First-principles data

Task: estimate the HISS result for a neutral Ca interstitial in SrCa2Pt (space group Pnma) (32-atom cell) (remark: doubtful: a hybrid seldom loses a moment, so this one has probably kept a false state from its start).
Answer: computed energy gap between occupied and unoccupied states 0.092 eV, total spin moment per cell 0.000 μB and largest atomic spin magnetic moment 0.029 μB

Task: estimate the DFT (r2SCAN) result for a neutral In vacancy (VIn) (site 2 of 5) in In5 N2 P3 (space group Cm) (30-atom simulation cell).
Answer: computed energy gap between occupied and unoccupied states 0.000 eV

Task: estimate the hybrid DFT (HSE06) result for a neutral Li interstitial (Li_i) in Li4 Np1 O5 (space group I4/m) (30-atom simulation cell).
Answer: computed energy gap between occupied and unoccupied states 1.338 eV, total spin moment per cell 4 μB and largest atomic spin magnetic moment 2.122 μB

Q: What does BEEF-vdW give for Mg substituting for Ga in SC16 GaAs (space group Pa-3) (1 in 16)?
A: The computed energy gap between occupied and unoccupied states is 0.000 eV.

Task: estimate the DFT (r2SCAN) result for a Ge substitutional on Al (GeAl) in Al2 Si1 Te1 (space group I-42d) (substituted fraction x = 1/16).
Answer: computed energy gap between occupied and unoccupied states 0.000 eV

Task: estimate the BEEF-vdW result for a neutral F vacancy (VF) (site 6 of 6) in Ag3 F12 Sb1 (space group P-1) (32-atom simulation cell).
Answer: computed energy gap between occupied and unoccupied states 0.000 eV

Task: estimate the DFT (PBEsol) result for B substituting for C (site 1 of 3) in Ag2CO3 (space group P-6) (1 in 6).
Answer: computed energy gap between occupied and unoccupied states 0.000 eV

Q: What does r2SCAN0 give for a Bi substitutional on S (BiS) (site 2 of 3) in S4 Si1 Sr2 (space group P21/m) (substituted fraction x = 1/16)?
A: The computed energy gap between occupied and unoccupied states is 2.134 eV, the total spin moment per cell is 1 μB and the largest atomic spin magnetic moment is 0.289 μB.

Task: estimate the DD-r2SCANH result for S substituting for I (2-fold site) in PoI4 (space group P-1) (1 in 24).
Answer: computed energy gap between occupied and unoccupied states 1.575 eV, total spin moment per cell 1 μB and largest atomic spin magnetic moment 0.425 μB

Task: estimate the DFT (r2SCAN) result for a Bi substitutional on Se (BiSe) in S2 Se1 Zn3 (space group P-4m2) (substituted fraction x = 1/8).
Answer: computed energy gap between occupied and unoccupied states 0.000 eV

Task: estimate the r2SCAN0 result for a Sn substitutional on Nb (SnNb) in La3 Nb1 O7 (space group C2221) (substituted fraction x = 1/4).
Answer: computed energy gap between occupied and unoccupied states 3.131 eV, total spin moment per cell 1 μB and largest atomic spin magnetic moment 0.495 μB

Task: estimate the DFT (r2SCAN) result for As substituting for Se (site 1 of 3) in Cs2GeSe3 (space group C2/m) (1 in 18).
Answer: computed energy gap between occupied and unoccupied states 0.979 eV

Q: What does hybrid DFT (HSE06) give for a neutral Sb vacancy (next to 2 Sc and 4 Y) in Y5Sc3Sb8 (space group R-3m) (32-atom cell)?
A: The computed energy gap between occupied and unoccupied states is 0.000 eV.

Task: estimate the hybrid DFT (HSE06) result for Sc7NiCl12 (space group R-3).
Answer: computed energy gap between occupied and unoccupied states 0.958 eV and largest atomic spin magnetic moment 0.626 μB

Q: What does DD-r2SCANH give for a neutral Zr vacancy (VZr) in ordered Hf0.25Zr0.5Ti0.25O2 (space group C2/m) (36-atom simulation cell)?
A: The computed energy gap between occupied and unoccupied states is 2.833 eV, the total spin moment per cell is 4 μB and the largest atomic spin magnetic moment is 1.099 μB.

Q: What does DFT (PBEsol) give for a Ti substitutional on Ta (TiTa) (site 1 of 2) in ordered Ta0.5Nb0.5As0.5P0.5 (space group Pc) (substituted fraction x = 1/8)?
A: The computed energy gap between occupied and unoccupied states is 0.000 eV.

Q: What does hybrid DFT (HSE06) give for a Cl substitutional on Se (ClSe) in a sheet of Se2 Ta1 (substituted fraction x = 1/24)?
A: The computed energy gap between occupied and unoccupied states is 0.000 eV.

Q: What does HISS give for an Ir substitutional on Cu (IrCu) in C2 Cu1 N3 (space group Cmcm) (substituted fraction x = 1/6)?
A: The computed energy gap between occupied and unoccupied states is 1.838 eV, the total spin moment per cell is 2 μB and the largest atomic spin magnetic moment is 1.078 μB.

Q: What does hybrid DFT (HSE06) give for a Cu substitutional on Ge (CuGe) in chalcopyrite-type ZnGeP2 (substituted fraction x = 1/8) (remark: doubtful: a missing or small moment may come from starting with too little spin, or none)?
A: The computed energy gap between occupied and unoccupied states is 0.000 eV.

Q: What does hybrid DFT (HSE06) give for an As substitutional on Se (AsSe) in ordered Cd0.25Hg0.75Se (space group I-42m) (substituted fraction x = 1/16)?
A: The computed energy gap between occupied and unoccupied states is 0.000 eV.

Task: estimate the hybrid DFT (HSE06) result for an In substitutional on Si (InSi) in K2 P2 Si1 (space group Ibam) (substituted fraction x = 1/6).
Answer: computed energy gap between occupied and unoccupied states 0.000 eV

Task: estimate the RS-DDH result for a P substitutional on O (PO) (site 4 of 4) in K2 O6 Si2 Zn1 (space group C2221) (substituted fraction x = 1/24).
Answer: computed energy gap between occupied and unoccupied states 3.894 eV, total spin moment per cell 1 μB and largest atomic spin magnetic moment 0.414 μB

Task: estimate the CAM-B3LYP result for Te substituting for I in Sr2OI2 (space group Ibam) (1 in 12).
Answer: computed energy gap between occupied and unoccupied states 4.234 eV, total spin moment per cell 1 μB and largest atomic spin magnetic moment 0.647 μB

Task: estimate the DFT (PBEsol) result for a Sb substitutional on Se (SbSe) in a sheet of In2 S2 Se1 (doped with 25% antimony).
Answer: computed energy gap between occupied and unoccupied states 0.000 eV